Calculations on (2,4-dimethylpentadienyl)(ethylcyclopentadienyl)ruthenium adsorbed on amorphous SiO2 with 4.1 F per nm² (coverage 0.69 per nm², intact) with r2SCAN+rVV10 (remark: not checked against measurements; one small patch, and a learned potential made the glass; the surface is metastable, as it has a lower form) yield an adsorption energy E_ads (negative = exothermic) of -0.74 eV.
Calculations on MoO2Cl2 adsorbed on H-terminated Si(111), with one H on each top Si atom (coverage 0.87 per nm², intact) with RPA+rSE@PBEsol//r2SCAN+rVV10 (remark: not checked against measurements; at best metastable, as a reacted form is lower in r2SCAN+rVV10) yield an adsorption energy E_ads (negative = exothermic) of -0.34 eV.